First-principles data

At the SCAN+rVV10 level, S4SnW (space group Cm) shows a DOS within ~0.2 eV of EF of 0.267 states/eV per atom.
According to OFR2, ScGa2 (space group P6/mmm) has a DOS within ~0.2 eV of EF of 0.382 states/eV per atom and an average electron speed at the Fermi level of 5.852 10⁵ m/s.
At the LAK level, NbCdI4 (space group C2/m) shows a DOS within ~0.2 eV of EF of 0.783 states/eV per atom.
At the r2SCAN level, BaCoP2Pt (space group I-4m2) (same cell size and shape as BaCoNiP2) shows a DOS within ~0.2 eV of EF of 0.574 states/eV per atom, a spin polarization ratio near the Fermi energy of 11.95 % and a maximum site-projected spin moment of 1.029 Bohr magnetons.
At the LDA level, Se5TeZr3 (space group P3m1) shows a DOS within ~0.2 eV of EF of 0.175 states/eV per atom.
According to PBEsol+SOC, WIrGe (space group F-43m) has a DOS within ~0.2 eV of EF of 0.702 states/eV per atom and an average electron speed at the Fermi level of 3.451 10⁵ m/s.
At the r²SCAN+SOC level, Ag2Au3 (space group I4/mmm) (remark: doubtful) shows a DOS within ~0.2 eV of EF of 0.225 states/eV per atom.
At the PBEsol+D3(BJ) level, AlBa2Ca (space group P4mm) shows a DOS within ~0.2 eV of EF of 1.165 states/eV per atom and an average electron speed at the Fermi level of 2.957 10⁵ m/s.
According to WC, Nb3Rh (space group Pm-3n) has a DOS within ~0.2 eV of EF of 0.790 states/eV per atom.
At the AM05 level, Cl6CsMoNa (space group P312) shows a DOS within ~0.2 eV of EF of 0.827 states/eV per atom, a spin polarization ratio near the Fermi energy of 100 % and a maximum site-projected spin moment of 1.308 Bohr magnetons.
At the LDA level, Co2Cu2NiPt (space group P4/mmm) ((001) biaxial strain, ε = -0.5%) shows a DOS within ~0.2 eV of EF of 1.210 states/eV per atom, a spin polarization ratio near the Fermi energy of -65.98 % and a maximum site-projected spin moment of 1.662 Bohr magnetons.
At the AM05 level, Zn2Si (space group R-3m) shows a DOS within ~0.2 eV of EF of 0.307 states/eV per atom.
At the PBEsol level, AuGaMgY (space group F-43m) ([110] axis strained uniaxially by +2%) (remark: doubtful) shows a DOS within ~0.2 eV of EF of 0.340 states/eV per atom and an average electron speed at the Fermi level of 8.188 10⁵ m/s.
At the optB88-vdW level, Ag4HfMg (space group Cmmm) shows a DOS within ~0.2 eV of EF of 0.415 states/eV per atom.
According to PBEsol+SOC, ordered Sr0.5Ca0.5Ir2Ge2 (space group Cmmm) ((001) biaxial strain, ε = +0.5%) has a DOS within ~0.2 eV of EF of 0.279 states/eV per atom.
At the HSE06 level, ordered In0.5AlGa0.5NSb (space group Pm) shows a DOS within ~0.2 eV of EF of 0.112 states/eV per atom, a GH of 37.83 GPa, an isotropic Young's modulus in the Voigt–Reuss–Hill (VRH) scheme of 99.09 GPa, a Poisson's ratio (Voigt–Reuss–Hill average) of 0.310, a longitudinal acoustic velocity (polycrystalline average) of 5.033 km s⁻¹ and an isotropic aggregate VS of 2.642 km s⁻¹.
At the r²SCAN+SOC level, C4HfMoSi2 (space group P3m1) (remark: doubtful: the average over energy may be far from the value at the Fermi level itself, and can even change the other way) shows a DOS within ~0.2 eV of EF of 0.326 states/eV per atom.
According to PBEsol, ordered InP0.25Sb0.75 (space group P3m1) has a DOS within ~0.2 eV of EF of 0.056 states/eV per atom.
According to r²SCAN+D3(BJ)-ATM, Mo5Ta (space group Cmmm) (pressure: 5 GPa) has a DOS within ~0.2 eV of EF of 0.464 states/eV per atom.
At the WC level, CSiVZr (space group P-3m1) shows a DOS within ~0.2 eV of EF of 0.432 states/eV per atom.
According to TM, L11 CuPt (pressure: 6 GPa) has a DOS within ~0.2 eV of EF of 0.408 states/eV per atom and an average electron speed at the Fermi level of 7.668 10⁵ m/s.
According to r²SCAN+SOC, Sc2Ta3Zn (space group P4/mmm) has a DOS within ~0.2 eV of EF of 0.838 states/eV per atom.
At the HSE03 level, PtZnZr (space group Cmcm) shows a DOS within ~0.2 eV of EF of 0.351 states/eV per atom.
According to HSE06, La3OZn (space group Pm-3m) (same cell size and shape as MgLa3O) (remark: doubtful) has a DOS within ~0.2 eV of EF of 0.571 states/eV per atom.